Simulation summary

VAsO₂ (C2/m)
functional: r2SCAN+U
ΔH_f: -1.65 eV per atom

MgZrRh (Pnma)
functional: r²SCAN
ΔH_f: -0.55 eV per atom

Rb₃KTl₂I₆ (C2/m)
functional: r2SCAN+rVV10
ΔH_f: -1.37 eV per atom

La₁₀Bi₃Sb₃ (P6̄2m)
functional: r2SCAN+rVV10
ΔH_f: -1.10 eV per atom

K₅PaO₅ (C2/m)
functional: r²SCAN
ΔH_f: -2.28 eV per atom

Ba3AuZn (P21/m)
functional: r²SCAN
ΔH_f: -0.39 eV per atom

BaGe2Br6 (C2/m)
functional: r2SCAN+rVV10
ΔH_f: -1.18 eV per atom

FeGa2O4 (I41/amd)
functional: r2SCAN+U
ΔH_f: -1.99 eV per atom

Sc₄CuC₂Sb (P6̄m2)
functional: r²SCAN
ΔH_f: -0.60 eV per atom

HgSbI₃ (R3̄)
functional: r2SCAN+rVV10
ΔH_f: -0.20 eV per atom

CuAl₈ (I4/mmm)
functional: r²SCAN
ΔH_f: -0.02 eV per atom

BaAg₂SiTeSe₃ (Cm)
functional: r2SCAN+rVV10
ΔH_f: -0.83 eV per atom

KHg₂GaBr₄ (Fddd)
functional: r2SCAN+rVV10
ΔH_f: -0.86 eV per atom

Pr₂H₂Br₃Cl (P3m1)
functional: r2SCAN+rVV10
ΔH_f: -1.84 eV per atom

CrZnAl₂ (P4/mmm)
functional: r²SCAN
ΔH_f: -0.13 eV per atom

BaLa₂ScO₅ (Immm)
functional: r²SCAN
ΔH_f: -3.42 eV per atom

Rb₂Ta₃Cl₉ (C2/m)
functional: r2SCAN+rVV10
ΔH_f: -1.81 eV per atom

Ca₃SbO₆ (C2/m)
functional: r²SCAN
ΔH_f: -2.51 eV per atom

FePt₂Cu₂ (C2/m)
functional: r²SCAN
ΔH_f: -0.19 eV per atom

CsPd(SO₄)₂ (C2/m)
functional: r²SCAN
ΔH_f: -1.38 eV per atom

Sr2Pd3AuAl4 (P-4m2)
functional: r²SCAN
ΔH_f: -0.73 eV per atom

KYP₂O₇ (Cmcm)
functional: r²SCAN
ΔH_f: -2.90 eV per atom

Sc₆IrZn₅ (Cmmm)
functional: r²SCAN
ΔH_f: -0.55 eV per atom

Sc₆C₂PSe₃ (C2/m)
functional: r²SCAN
ΔH_f: -1.53 eV per atom